Within HSE, Ag2AuSbTe4 in I-42m, no. 121 is found to have an energy of formation of -0.08 eV/atom.